First-principles data

Q: What does r2SCAN+rVV10 give for the reaction Ga(CH3)3(g) → Ga(CH3)2* + CH3* (dissociative adsorption; Ga(CH3)2 goes to the N atom and CH3 to the In atom) at two bonded surface atoms (bare In and bare N) on clean InN (11-20) (1.40 nm² simulation cell)?
A: The d(Ga–N) at the TS (bond formed) is 2.00 angstrom, the d(C–In) at the TS (bond formed) is 2.51 angstrom, the TS bond length of the Ga–C bond that is cleaved is 2.14 angstrom and the lower bound on the magnitude of the imaginary frequency at the transition state is 53 1/cm.